Computed values

NaCs3Se4 [Immm] | MS2 | calculated VBM–CBM gap 1.11 eV